First-principles data

Calculations on C8H12N2O5 (space group P-1) with r²SCAN+rVV10 yield a me* of 29.00 mₑ.
With r2SCAN, we obtain for LiY2AgS4 (space group P2/m) a me* of 0.73 mₑ.
Calculations on CdAc2Cl8 (space group C2/m) with r²SCAN+rVV10 yield a me* of 0.99 mₑ.
With r²SCAN+rVV10, we obtain for C12H12N4O8P2Zn2 (space group P21/c) a me* of 10.00 mₑ.
Calculations on WNdBa2O6 (space group C2/m) with r²SCAN+U yield a me* of 0.82 mₑ.
With HSE06 with spin–orbit coupling, we obtain for CuIn2AsSe2 (space group I-4m2) a me* of 0.06 mₑ.
With r2SCAN, we obtain for Pr5O4(TeO3)2Br3 (space group C2/m) a me* of 1.10 mₑ.
With r²SCAN+rVV10, we obtain for PuPb2RbBr8 (space group P2/m) a me* of 12.00 mₑ.
With r²SCAN+rVV10, we obtain for C9H14Cl4 (space group P-1) a me* of 5.10 mₑ.
With r2SCAN, we obtain for Sr2ErCu2GaO7 (space group Ima2) a me* of 1.10 mₑ.
Calculations on YHI2 (space group R3m) with r²SCAN+rVV10 yield a me* of 0.85 mₑ.
Calculations on PbFe3(P2O7)2 (space group P21/c) with r²SCAN+U yield a me* of 15.00 mₑ.
With r2SCAN, we obtain for Sc2Cu3RbS5 (space group Cmcm) a me* of 1.40 mₑ.
With r²SCAN+rVV10, we obtain for C8H18N2S (space group P-1) a me* of 9.00 mₑ.
With r2SCAN, we obtain for YLiOSe (space group P4/nmm) a me* of 1.10 mₑ.
With r2SCAN, we obtain for PaZnF6 (space group Fm-3m) a me* of 3.70 mₑ.
Calculations on MoLaRa2O6 (space group C2/m) with r²SCAN+U yield a me* of 1.00 mₑ.
With r²SCAN+rVV10, we obtain for AgMnI4O12 (space group P-1) a me* of 50.00 mₑ.
With r²SCAN+U, we obtain for V3FeMg2O11 (space group P-1) a me* of 16.00 mₑ.
With r²SCAN+rVV10, we obtain for Bi2Mg2Ra (space group P-3m1) a me* of 0.07 mₑ.
Calculations on CoSO4 (space group Pmn21) with r²SCAN+U yield a me* of 31.00 mₑ.
Calculations on Sm2NdTl3S6 (space group C2/m) with r²SCAN+rVV10 yield a me* of 0.87 mₑ.
With r²SCAN+U, we obtain for Ce3CmZr4O14 (space group R-3m) a me* of 0.81 mₑ.
With r2SCAN, we obtain for AlLi3Rb2O4 (space group Ibam) a me* of 0.45 mₑ.
Calculations on C22H24Cd2N6O14 (space group P-1) with r²SCAN+rVV10 yield a me* of 8.30 mₑ.
With r2SCAN, we obtain for ZnCu2SiTe2S2 (space group C2) a me* of 0.20 mₑ.
Calculations on K3(B12H12)Cl (space group R-3m) with r2SCAN yield a me* of 0.47 mₑ.
With r²SCAN+rVV10, we obtain for SnAuLaTe3 (space group Cmcm) a me* of 0.36 mₑ.
Calculations on olivine-type ZnTm2S4 with r2SCAN yield a me* of 0.65 mₑ.
With r²SCAN+rVV10, we obtain for C10H12I8N2Te (space group C2/c) a me* of 0.96 mₑ.
With r²SCAN+rVV10, we obtain for TlMgTeI (space group P3m1) a me* of 0.43 mₑ.
With r²SCAN+rVV10, we obtain for Al2TeSe4 (space group I4/m) a me* of 0.91 mₑ.